Relaxed structures from a DFT study of the aqueous equilibrium [Ti(H2O)6]³⁺ + C6H5O7³⁻ ⇌ [Ti(C6H6O7)(OH)(H2O)2] + 3 H2O; ligand, in any protonation state: citrate

They can include metastable forms and fragments. Learned potentials proposed many of the starting structures.

A dissolved species (6 C, 11 H, 10 O and 1 Ti atoms, doublet), relaxed in B3LYP-D4 in a continuum of water:
28
pbc="F F F"
Ti -1.439 -0.225 -0.447
O 0.149 -0.174 0.668
C 1.305 -0.008 -0.14
C 2.55 -0.486 0.633
C 2.671 0.058 2.046
O 1.539 0.25 2.706
O 3.75 0.265 2.583
C 1.446 1.477 -0.542
C 0.238 2.145 -1.197
O -0.91 1.532 -1.187
O 0.373 3.264 -1.702
C 1.118 -0.865 -1.423
O -0.118 -1.151 -1.687
O 2.076 -1.195 -2.124
H 3.471 -0.248 0.087
H 2.501 -1.583 0.741
H 2.309 1.612 -1.211
H 1.659 2.066 0.366
O -1.977 -2.135 0.374
O -2.755 0.694 0.948
O -3.086 -0.495 -1.767
H -2.91 -2.391 0.463
H -3.721 0.607 0.913
H -3.981 -0.763 -1.503
H 0.769 0.079 2.056
H -2.514 0.833 1.878
H -1.524 -2.444 1.176
H -2.987 -0.719 -2.707

A dissolved species (6 C, 11 H, 10 O and 1 Ti atoms, doublet), relaxed in B3LYP-D4 in a continuum of water:
28
pbc="F F F"
Ti 1.315 -1.418 -0.546
O -0.372 -0.403 0.489
C -0.201 1.027 0.382
C 0.819 1.464 1.441
C 2.192 0.793 1.433
O 2.335 -0.328 0.815
O 3.112 1.33 2.069
C -1.534 1.74 0.633
C -2.633 1.286 -0.29
O -3.555 2.209 -0.523
O -2.694 0.156 -0.759
C 0.348 1.322 -1.046
O 0.205 2.443 -1.546
O 0.947 0.332 -1.597
H 0.966 2.55 1.371
H 0.384 1.265 2.435
H -1.403 2.826 0.562
H -1.872 1.516 1.659
O 2.653 -2.083 -1.627
O -0.327 -2.399 -1.518
O 1.187 -2.942 0.929
H -1.219 -0.62 0.034
H -4.267 1.84 -1.081
H 2.702 -2.2 -2.587
H -0.332 -3.365 -1.616
H -0.666 -2.035 -2.352
H 0.42 -3.534 0.997
H 1.487 -2.771 1.837

A dissolved species (6 C, 13 H, 11 O and 1 Ti atoms, doublet), relaxed in B3LYP-D4 in a continuum of water:
31
pbc="F F F"
Ti -0.958 0.943 -0.067
O 0.43 -0.326 -0.551
C 1.269 -0.718 0.519
C 0.547 -1.764 1.395
C -0.839 -1.387 1.92
O -1.492 -0.439 1.344
O -1.31 -2.042 2.866
C 2.59 -1.284 -0.04
C 2.427 -2.354 -1.103
O 1.384 -2.228 -1.913
O 3.227 -3.265 -1.257
C 1.545 0.548 1.361
O 2.478 0.602 2.174
O 0.701 1.487 1.137
H 0.406 -2.684 0.801
H 1.178 -2.038 2.253
H 3.217 -1.684 0.765
H 3.15 -0.465 -0.523
O -1.583 2.539 1.332
O -0.515 2.556 -1.401
O -1.661 -0.036 -1.985
O -3.171 1.215 -0.215
H 0.827 -1.448 -1.579
H -0.845 3.081 1.653
H -2.305 3.147 1.106
H 0.252 3.129 -1.238
H -0.589 2.451 -2.363
H -2.248 0.489 -2.552
H -0.955 -0.36 -2.567
H -3.666 0.418 -0.465
H -3.491 1.916 -0.807

A dissolved species (6 C, 15 H, 12 O and 1 Ti atoms, doublet), relaxed in B3LYP-D4 in a continuum of water:
34
pbc="F F F"
Ti -0.408 -2.335 0.115
O 0.649 3.755 0.243
C 0.058 2.522 0.655
C -0.868 2.004 -0.472
C -0.079 1.68 -1.741
O -0.267 0.559 -2.31
O 0.724 2.554 -2.158
C 1.201 1.571 1.073
C 0.927 0.113 1.393
O -0.071 -0.45 0.823
O 1.742 -0.498 2.12
C -0.826 2.844 1.869
O -1.284 1.993 2.606
O -1.081 4.133 2.052
H -1.439 1.138 -0.133
H -1.572 2.816 -0.718
H 1.748 2.023 1.912
H 1.91 1.535 0.228
O -1.785 -2.934 1.166
O 1.193 -1.62 -1.352
O -1.704 -1.396 -1.326
O -0.256 -4.123 -1.085
O 1.209 -2.952 1.331
H 1.583 -2.123 1.757
H 0.883 -0.804 -1.809
H -1.997 -1.939 -2.075
H 0.454 -4.762 -0.906
H -2.685 -3.225 0.958
H 0.84 3.644 -0.721
H 1.43 -2.244 -2.056
H -0.331 -4.064 -2.051
H 1.948 -3.468 0.971
H -0.586 4.634 1.364
H -1.263 -0.578 -1.723

A dissolved species with 12 outer waters (6 C, 35 H, 22 O and 1 Ti atoms, doublet), relaxed in B3LYP-D4 in a continuum of water:
64
pbc="F F F"
Ti 1.294 -1.139 -0.155
O -0.548 -0.166 0.706
C -0.347 1.263 0.798
C 0.482 1.557 2.054
C 1.828 0.854 2.171
O 2.066 -0.17 1.453
O 2.654 1.285 3.008
C -1.707 1.969 0.888
C -2.571 1.674 -0.313
O -3.275 2.671 -0.764
O -2.59 0.542 -0.816
C 0.426 1.694 -0.482
O 0.34 2.861 -0.886
O 1.114 0.764 -1.03
H 0.646 2.64 2.132
H -0.11 1.261 2.936
H -1.568 3.049 1.007
H -2.236 1.593 1.779
O 2.903 -1.675 -0.93
O -0.028 -1.998 -1.52
O 0.85 -2.74 1.103
H -1.316 -0.293 0.093
H -3.804 2.423 -1.62
H 3.025 -2.2 -1.734
H -0.545 -2.779 -1.195
H -0.599 -1.493 -2.156
H 0.212 -3.424 0.8
H 1.549 -3.144 1.696
O 2.152 3.439 4.649
H 2.298 2.66 4.061
H 1.696 3.078 5.424
O 5.093 0.029 2.675
H 5.433 -0.201 3.553
H 4.221 0.464 2.843
O 0.94 0.526 -3.822
H 1.189 0.619 -2.878
H 0.054 0.112 -3.764
O -0.07 3.112 -3.677
H 0.031 3.159 -2.702
H 0.335 2.237 -3.886
O -4.472 2.132 -2.949
H -5.235 2.71 -3.102
H -3.795 2.391 -3.636
O -1.206 -3.994 -0.168
H -1.429 -4.891 -0.458
H -2.025 -3.609 0.246
O -3.261 -2.723 1.037
H -3.576 -2.011 0.458
H -2.761 -2.262 1.755
O 4.697 -2.272 1.153
H 4.132 -2.023 0.387
H 4.834 -1.438 1.663
O -1.59 -0.534 -3.165
H -2.102 -0.048 -2.485
H -2.242 -0.999 -3.709
O -1.694 -1.442 2.92
H -1.18 -0.959 2.238
H -1.075 -2.101 3.271
O -2.559 2.77 -4.718
H -1.674 2.931 -4.294
H -2.754 3.582 -5.211
O 2.843 -3.602 2.606
H 3.586 -3.167 2.103
H 3.021 -4.553 2.56

A dissolved species with 12 outer waters (6 C, 35 H, 22 O and 1 Ti atoms, doublet), relaxed in B3LYP-D4 in a continuum of water:
64
pbc="F F F"
Ti 1.333 -0.813 -0.189
O -0.334 0.229 0.881
C -0.074 1.652 0.926
C 0.898 1.915 2.08
C 2.136 1.025 2.179
O 2.325 0.096 1.32
O 2.916 1.227 3.13
C -1.392 2.403 1.16
C -2.371 2.146 0.041
O -3.112 3.159 -0.323
O -2.441 1.035 -0.495
C 0.562 2.027 -0.446
O 0.432 3.172 -0.913
O 1.187 1.08 -1.023
H 1.236 2.961 2.04
H 0.353 1.799 3.03
H -1.208 3.476 1.277
H -1.843 2.03 2.094
O 2.675 -1.489 -1.353
O -0.281 -1.483 -1.307
O 1.082 -2.445 1.048
H -1.146 0.119 0.325
H -3.557 2.973 -1.234
H 2.554 -2.379 -1.722
H -0.662 -2.375 -1.13
H -0.484 -1.142 -2.217
H 0.454 -3.151 0.767
H 1.867 -2.81 1.561
O -0.996 -3.77 -0.082
H -1.176 -4.685 -0.343
H -1.752 -3.48 0.505
O 3.291 -3.151 2.28
H 3.443 -2.475 2.985
H 3.917 -2.888 1.562
O -2.884 -2.76 1.519
H -2.351 -2.194 2.124
H -3.402 -2.131 0.964
O 2.241 -0.191 -3.803
H 2.634 -0.751 -4.489
H 2.472 -0.63 -2.949
O -1.258 -1.149 3.148
H -0.847 -0.618 2.434
H -0.54 -1.714 3.473
O -4.33 -1.011 -0.098
H -4.535 -1.428 -0.949
H -3.73 -0.271 -0.32
O -0.471 -0.205 -3.646
H 0.51 -0.205 -3.811
H -0.87 -0.615 -4.429
O -1.171 5.43 -0.656
H -0.564 4.659 -0.678
H -2.035 5.013 -0.505
O 3.843 -1.175 4.142
H 3.379 -1.253 4.989
H 3.557 -0.303 3.775
O -1.205 2.491 -3.364
H -0.673 2.82 -2.616
H -0.952 1.543 -3.454
O -3.832 2.832 -2.75
H -2.897 2.664 -3.051
H -4.321 2.019 -2.954
O 4.866 -2.17 0.22
H 4.14 -1.89 -0.388
H 5.395 -2.801 -0.29

A dissolved species with 12 outer waters (6 C, 35 H, 22 O and 1 Ti atoms, doublet), relaxed in B3LYP-D4 in a continuum of water:
64
pbc="F F F"
Ti 0.118 -0.277 -0.156
O 1.751 0.083 0.88
C 2.849 0.413 0.036
C 4.159 0.284 0.835
C 4.163 1.049 2.146
O 3.001 1.118 2.793
O 5.167 1.549 2.625
C 2.707 1.851 -0.526
C 1.458 2.127 -1.354
O 0.366 1.538 -1.015
O 1.508 2.931 -2.304
C 2.815 -0.576 -1.159
O 1.634 -1.048 -1.384
O 3.819 -0.828 -1.828
H 5.02 0.608 0.24
H 4.313 -0.776 1.099
H 3.593 2.105 -1.122
H 2.67 2.551 0.326
O -0.236 -2.226 0.692
O -1.19 0.494 1.231
O -1.378 -0.699 -1.53
H -1.052 -2.212 1.261
H -1.749 -0.147 1.737
H -2.198 -0.155 -1.363
H 2.288 0.688 2.205
H -1.116 1.376 1.705
H 0.523 -2.527 1.258
H -1.197 -0.677 -2.512
O -0.983 2.858 2.355
H -0.045 3.138 2.513
H -1.421 2.932 3.217
O -4.465 -1.489 0.107
H -5.376 -1.384 0.422
H -4.23 -0.623 -0.291
O -3.385 0.914 -0.841
H -3.285 1.613 -1.544
H -2.865 1.225 -0.08
O -2.503 -1.686 2.019
H -2.816 -2.017 2.894
H -3.279 -1.685 1.406
O 0.892 -2.751 -3.381
H 1.319 -2.155 -2.72
H 0.305 -3.3 -2.813
O -0.72 -0.71 -4.109
H -1.414 -0.996 -4.723
H -0.118 -1.496 -3.991
O 1.603 3.65 2.764
H 1.931 4.112 1.977
H 2.165 2.853 2.831
O -0.655 -4.067 -1.436
H -0.527 -3.435 -0.695
H -1.604 -4.029 -1.628
O -0.592 2.142 -4.035
H 0.127 2.442 -3.433
H -0.517 1.165 -4.061
O 2.068 -2.495 2.035
H 2.017 -2.477 3.003
H 2.129 -1.553 1.763
O -3.002 2.668 -2.851
H -2.981 3.599 -2.586
H -2.115 2.497 -3.266
O -3.365 -2.622 4.46
H -3.179 -2.011 5.191
H -2.918 -3.445 4.713

A dissolved species with 12 outer waters (6 C, 35 H, 22 O and 1 Ti atoms, doublet), relaxed in B3LYP-D4 in a continuum of water:
64
pbc="F F F"
Ti -0.95 -0.714 -0.323
O 0.409 0.309 0.624
C 1.425 0.803 -0.231
C 2.69 1.097 0.6
C 2.45 1.808 1.921
O 1.252 1.684 2.461
O 3.341 2.421 2.499
C 0.917 2.076 -0.948
C -0.42 1.954 -1.672
O -1.134 0.895 -1.513
O -0.796 2.896 -2.394
C 1.717 -0.284 -1.294
O 0.775 -1.146 -1.448
O 2.772 -0.268 -1.948
H 3.422 1.678 0.025
H 3.173 0.144 0.873
H 1.664 2.438 -1.668
H 0.791 2.874 -0.197
O -0.606 -2.441 0.819
O -2.479 -0.064 0.912
O -2.407 -1.767 -1.425
H -1.264 -3.153 0.821
H -3.415 -0.268 0.674
H -3.339 -1.53 -1.193
H 0.685 1.083 1.828
H -2.342 -0.033 1.902
H -0.3 -2.304 1.769
H -2.338 -1.815 -2.421
O 2.772 -1.306 3.385
H 3.022 -0.561 3.989
H 3.307 -2.06 3.673
O -1.781 0.022 3.461
H -1.066 -0.659 3.486
H -2.422 -0.256 4.132
O 3.376 0.845 4.991
H 2.457 1.068 5.266
H 3.562 1.499 4.291
O 0.516 -2.764 -3.641
H 0.551 -3.692 -3.362
H 0.657 -2.237 -2.816
O -3.221 2.385 -3.585
H -2.344 2.554 -3.152
H -3.044 1.688 -4.235
O -2.032 -1.874 -4.055
H -2.574 -2.529 -4.519
H -1.121 -2.26 -4.023
O 4.45 1.887 -2.481
H 4.528 1.848 -3.445
H 3.841 1.15 -2.252
O -4.705 -0.705 -0.459
H -5.543 -1.138 -0.241
H -4.931 0.108 -0.989
O -5.196 1.518 -1.898
H -5.408 2.278 -1.336
H -4.454 1.826 -2.48
O 0.168 -1.92 3.28
H 1.136 -1.68 3.347
H 0.032 -2.643 3.911
O 3.047 -1.663 -4.359
H 2.208 -2.165 -4.329
H 3.017 -1.166 -3.512
O 0.699 1.611 5.249
H 0.765 1.704 4.276
H 0.041 0.912 5.379

A dissolved species with 12 outer waters (6 C, 37 H, 23 O and 1 Ti atoms, doublet), relaxed in B3LYP-D4 in a continuum of water:
67
pbc="F F F"
Ti 0.193 0.272 -0.613
O 1.635 -0.967 -1.103
C 2.562 -1.268 -0.083
C 1.973 -2.335 0.865
C 0.576 -2.072 1.416
O -0.184 -1.203 0.856
O 0.198 -2.765 2.384
C 3.874 -1.764 -0.72
C 3.694 -2.861 -1.756
O 2.556 -2.849 -2.436
O 4.557 -3.692 -1.996
C 2.791 0.035 0.705
O 3.764 0.178 1.471
O 1.883 0.905 0.51
H 1.897 -3.29 0.317
H 2.653 -2.513 1.71
H 4.581 -2.115 0.042
H 4.35 -0.923 -1.254
O -0.519 1.662 0.934
O 0.462 1.938 -1.845
O -0.359 -0.647 -2.632
O -1.979 0.359 -0.885
H 1.973 -2.093 -2.048
H 0.137 2.308 1.298
H -1.34 2.172 0.738
H 0.728 2.826 -1.473
H -0.191 2.066 -2.571
H -0.961 -0.02 -3.083
H 0.404 -0.752 -3.257
H -2.434 -0.454 -0.554
H -2.48 1.133 -0.539
O -1.802 0.748 3.349
H -1.282 0.888 2.532
H -1.871 -0.234 3.467
O 1.185 3.562 1.884
H 0.833 4.186 2.537
H 2.039 3.215 2.26
O -4.165 1.843 2.615
H -4.818 1.136 2.499
H -3.341 1.388 2.939
O 1.621 -0.894 -4.501
H 2.173 -0.096 -4.532
H 2.221 -1.592 -4.187
O 3.487 2.52 2.859
H 3.635 1.68 2.35
H 4.264 3.069 2.674
O -2.995 2.565 0.304
H -3.539 2.378 1.116
H -3.308 3.402 -0.071
O -2.697 -2.044 0.151
H -2.405 -2.561 -0.639
H -1.851 -1.846 0.615
O -1.501 -3.115 -2.076
H -2.035 -3.395 -2.834
H -1.103 -2.253 -2.346
O -4.199 -2.899 2.257
H -4.985 -2.335 2.316
H -3.752 -2.63 1.417
O 1.164 4.262 -0.764
H 1.241 4.081 0.205
H 2.044 4.56 -1.039
O -2.018 -1.943 3.757
H -2.815 -2.282 3.291
H -1.251 -2.278 3.229
O -1.476 1.69 -3.77
H -1.328 1.923 -4.7
H -2.36 2.03 -3.56

A dissolved species with 12 outer waters (6 C, 37 H, 23 O and 1 Ti atoms, doublet), relaxed in B3LYP-D4 in a continuum of water:
67
pbc="F F F"
Ti 0.001 0.326 -0.678
O 1.542 -0.811 -1.201
C 2.437 -1.127 -0.15
C 1.847 -2.236 0.749
C 0.444 -2.02 1.299
O -0.334 -1.164 0.741
O 0.076 -2.732 2.255
C 3.783 -1.589 -0.739
C 3.671 -2.685 -1.786
O 2.571 -2.698 -2.526
O 4.56 -3.5 -1.981
C 2.599 0.164 0.675
O 3.554 0.333 1.457
O 1.655 0.997 0.486
H 1.792 -3.17 0.164
H 2.523 -2.433 1.592
H 4.461 -1.933 0.051
H 4.269 -0.737 -1.243
O -0.751 1.713 0.833
O 0.26 1.979 -1.931
O -0.581 -0.739 -2.595
O -2.186 0.388 -0.982
H 1.951 -1.968 -2.189
H -0.114 2.381 1.193
H -1.594 2.192 0.649
H 0.59 2.859 -1.571
H -0.311 2.153 -2.694
H -1.404 -0.337 -2.913
H 0.049 -0.734 -3.37
H -2.619 -0.441 -0.66
H -2.709 1.144 -0.622
O -4.328 -2.883 2.211
H -5.114 -2.32 2.282
H -3.89 -2.609 1.367
O 2.823 0.783 -3.139
H 2.376 1.641 -3.068
H 2.43 0.265 -2.399
O -1.425 -3.309 -1.894
H -1.073 -2.446 -2.21
H -1.823 -3.721 -2.676
O -2.123 -1.937 3.679
H -2.928 -2.275 3.227
H -1.366 -2.263 3.132
O -1.957 0.759 3.275
H -2.003 -0.225 3.392
H -1.459 0.911 2.448
O 1.099 -0.688 -4.688
H 1.795 -0.109 -4.29
H 0.721 -0.171 -5.415
O 1.106 4.236 -0.902
H 1.099 4.092 0.078
H 2.028 4.427 -1.128
O -2.85 -2.023 0.086
H -2.527 -2.612 -0.636
H -2.018 -1.792 0.559
O 0.909 3.654 1.763
H 1.742 3.321 2.195
H 0.542 4.325 2.358
O -3.258 2.541 0.25
H -3.781 2.333 1.071
H -3.597 3.373 -0.111
O -4.365 1.782 2.578
H -4.999 1.056 2.476
H -3.523 1.352 2.891
O 3.209 2.684 2.816
H 3.356 1.818 2.351
H 3.135 2.457 3.755
